First-principles data

| Compound | Method | Result |
|---|---|---|
| cubic TiN(100)/rhombohedral RbSmO2(0001) | r2SCAN+rVV10 | d_min (film–substrate) 3.39 Å; potential step due to the interface dipole 1.22 eV |
| P63/mcm Y5Si3(10-10) on I4/mmm Ba2HfS4(110) | r2SCAN+rVV10 | d_min (film–substrate) 2.63 Å; potential step due to the interface dipole -1.04 eV |
| hexagonal Ti(0001)/tetragonal KGa3(110) | r2SCAN+rVV10 | d_min (film–substrate) 2.65 Å; potential step due to the interface dipole 1.71 eV |
| hexagonal Re(0001)/rhombohedral Ba3As2O8(0001), lattice match 2 | r2SCAN+rVV10 | d_min (film–substrate) 2.21 Å; potential step due to the interface dipole 3.53 eV |
| orthorhombic IrGe(001)/tetragonal KAgO(110), lattice match 2 | r2SCAN+rVV10 | d_min (film–substrate) 1.79 Å; potential step due to the interface dipole 2.91 eV |
| hexagonal Ti(0001)/hexagonal MgTe(10-10), lattice match 2 | r2SCAN+rVV10 | d_min (film–substrate) 2.85 Å; potential step due to the interface dipole 0.745 eV |
| R-3m As(0001) on C2/m AlNbO4(20-1) | r2SCAN+rVV10 | d_min (film–substrate) 2.71 Å; potential step due to the interface dipole -0.276 eV |
| Imm2 Cu2SnTe3(010) on I-42d AgInS2(103), fit 3 | r2SCAN+rVV10 | d_min (film–substrate) 2.23 Å; potential step due to the interface dipole -1.61 eV |
| face-centered cubic Pb(100)/rhombohedral ZnTiO3(10-14) | r2SCAN+rVV10 | d_min (film–substrate) 2.54 Å; potential step due to the interface dipole -0.613 eV |
| orthorhombic ZrTe5(021)/tetragonal BAsO4(100) | r2SCAN+rVV10 | d_min (film–substrate) 2.13 Å; potential step due to the interface dipole -1.23 eV |
| cubic TiIr3(100)/tetragonal PbF4(001) | r2SCAN+rVV10 | d_min (film–substrate) 1.96 Å; potential step due to the interface dipole -3.29 eV |
| fcc Cu(111)/trigonal B2O3(01-11) | r2SCAN+rVV10 | d_min (film–substrate) 2.29 Å; potential step due to the interface dipole 0.992 eV |
| monoclinic TaSe3(001)/monoclinic HfO2(10-1) | r2SCAN+rVV10 | d_min (film–substrate) 2.13 Å; potential step due to the interface dipole 0.247 eV |
| P63/mmc VP(10-10) on P-4m2 AlGaAs2(100) [zincblende (110)] | r2SCAN+rVV10 | d_min (film–substrate) 2.28 Å; potential step due to the interface dipole 0.297 eV |
| B35 CoSn(10-10)/B1 MgO(100) | r2SCAN+rVV10 | d_min (film–substrate) 2.11 Å; potential step due to the interface dipole 1.33 eV |
| orthorhombic TiSi(110)/α-NaFeO2-type KBiS2(10-14) | r2SCAN+rVV10 | d_min (film–substrate) 2.20 Å; potential step due to the interface dipole 0.780 eV |
| Pna21 ZnSiN2(010) on P3121 AlPO4(10-10) | r2SCAN+rVV10 | d_min (film–substrate) 1.77 Å |
| cubic HfRu(111)/tetragonal Ga2Te5(100) | r2SCAN+rVV10 | d_min (film–substrate) 2.54 Å; potential step due to the interface dipole -1.31 eV |
| cubic TiRu(110)/orthorhombic CaTiO3(100) | r2SCAN+rVV10 | d_min (film–substrate) 1.94 Å; potential step due to the interface dipole 0.652 eV |
| Fm-3m ScS(100) on F-43m ZnSe(100) | r2SCAN+rVV10 | d_min (film–substrate) 2.45 Å; potential step due to the interface dipole -0.930 eV |
| A15 Nb3Au(111)/trigonal Ge2Sb2Te5(0001) | r2SCAN+rVV10 | d_min (film–substrate) 2.80 Å; potential step due to the interface dipole -0.804 eV |
| rutile-type RuO2(110)/PbFCl-type LaSF(001) | r2SCAN+rVV10 | d_min (film–substrate) 1.67 Å; potential step due to the interface dipole -0.125 eV |
| rhombohedral Zr3O(10-11)/tetragonal Ba2OTe(001) | r2SCAN+rVV10 | d_min (film–substrate) 2.90 Å; potential step due to the interface dipole 1.08 eV |
| cubic MgAu(110)/low-BaSi2O5(100), lattice match 2 | r2SCAN+rVV10 | d_min (film–substrate) 2.04 Å; potential step due to the interface dipole 3.01 eV |